Computed values

compound, system, theory, remark, result
"fluorinated wurtzite ZnO(10-10), with 11.9 F per nm²", -, HSE06 ΔSCF on r²SCAN+rVV10 geometries, "its lab check passed, but had no case like this; the surface is metastable, as it has a lower form; its calibration, in a metal, may not carry over", "core-level Zn 2p3/2 binding energy (interior line, about 6 Å deep, from the vacuum level, calibrated to one measured line) 1028.14 eV"
bare amorphous InGaZnO4, "surface Zn atom (bonded to 4 O; 1.8 Å below the adsorbate-free surface's top heavy atom) beside reacted AlMe2Cl (split into CH3AlCl (on O) and CH3 (on O)), coverage 0.86 per nm²", HSE06 ΔSCF on r²SCAN+rVV10 geometries, "its lab check passed, but had no case like this; one small patch, and a learned potential made the glass; its calibration, in a metal, may not carry over; other products may be lower", "core-level Zn 2p3/2 binding energy (from the vacuum level of the adsorbate-free surface, calibrated to one measured line) 1027.43 eV"